Computed values

InGaZnO4 quenched into the amorphous state at 3 K ps⁻¹, In atom (bonded to 5 O; 3.72 Å from the defect) at an O vacancy (charge 0; the missing O was bonded to 1 In and 2 Ga; nearest metals Ga at 1.5 Å, Ga at 1.7 Å, In at 2.4 Å, In at 3.2 Å and Ga at 3.6 Å)
functional: LAK on r2SCAN geometries
remark: such values missed their lab check, which had only other elements; a learned potential made the glass; the sign means little, as η is near 1
quadrupole coupling C_Q of ¹¹⁵In: 236 MHz